SrCaMnGaO5 (C2); HSE06 hybrid DFT; calculated E_gap 2.76 eV